Calculated properties

Q: What does r2SCAN+rVV10//rev-vdW-DF2 give for SiBr/TaSi2(10-12) (Si-terminated) (remark: the same calculation in rev-vdW-DF2 missed its lab check)?
A: The formation energy relative to SiH4(g), HBr(g) and H2(g) is -1.67 eV.

Q: What does LAK with a full core hole on r2SCAN geometries give for an O atom (neighbours Ga at 1.85 Å (which has 4 O), In at 2.16 Å (6 O), In at 2.16 Å (5 O); 2.09 Å from the defect) at an O vacancy (charge +2; the missing O was bonded to 2 In and 1 Ga; nearest metals In at 2.1 Å, In at 2.2 Å, Ga at 2.2 Å, In at 3.2 Å and In at 3.9 Å) in amorphous oxide with a metal composition of In:Ga:Zn = 4:1:1 (remark: such values missed their lab check; a learned potential made the glass)?
A: The change in oxygen K-edge X-ray absorption onset energy from that of the same atom without the defect is -0.24 eV and the E_centroid(with defect) − E_centroid(without defect) for the same atom's O K-edge absorption is -0.20 eV.